Simulation summary

Q: What does MACE-MPA-0 (machine-learned potential) give for a Ca4Sb2Se(11-20) slab [No. 187] (9.9 Å film)?
A: The surface energy is 0.4 J/m².

Task: estimate the r²SCAN result for RhCuAl4 [I422] (remark: doubtful).
Answer: density of states within about 0.2 eV of the Fermi level 0.350 states/eV per atom

Q: What does rSCAN give for neutral V_Ge (site 2 of 3) in SnGe3Si8 [No. 156] (36-atom cell) (remark: doubtful)?
A: The net spin moment of the cell is 0.250 μB and the largest spin moment on one atom is 0.026 μB.

Task: estimate the r²SCAN result for a NiAgAl2(11-20) slab [No. 160] (4.3 Å film).
Answer: work function 4.3 eV

Q: What does r2SCAN+D3(BJ) give for a sheet of CdI2-type MgI2 (2 layers)?
A: The calculated smallest direct gap is 4.662 eV.

Task: estimate the GGA-PBEsol result for ordered RuGa0.5Al0.5 [No. 123].
Answer: lattice constant a 2.984 Å, lattice constant c 5.961 Å, density 9.347 g/cm³, mean distance to the nearest neighbour 2.582 Å and shortest distance between two atoms 2.580 Å

Task: estimate the GGA-PBEsol result for ordered ZnTe0.75Se0.25 [No. 215].
Answer: volume 26 Å³ per atom

Q: What does HSE give for a rock-salt YN(110) slab (10.3 Å film)?
A: The calculated band gap is 1.5 eV.
Measurements on bulk YN (Fm-3m) find a band gap of 1.5 eV.